an isolated slab with 4 metal-atom layers built from bulk ferroelectric Pca21 Hf₀.₅Zr₀.₅O₂ in the (111) orientation (polar c axis, layer-by-layer Hf/Zr ordering, no adsorbates) was studied in HSE06 on r²SCAN+rVV10 geometries (remark: not checked against measurements; includes the effect of the field from its faces' net charge), where its excess energy per surface area (mean of both faces, relative to the crystal) equals 1.265 J/m² and its energy relative to the bulk monoclinic (P21/c) phase equals 514.6 meV per cation.
an isolated slab with 6 metal-atom layers built from bulk ferroelectric Pca21 HfO₂ in the (011) orientation (polar axis: c, adsorbates: none) was studied in PBEsol on r²SCAN+rVV10 geometries (remark: not checked against measurements; includes the effect of the field from its faces' net charge; it may have no barrier to the lower form; only metastable), where its excess energy per surface area (mean of both faces, relative to the crystal) equals 1.839 J/m² and its energy relative to the bulk monoclinic (P21/c) phase equals 770.6 meV per cation.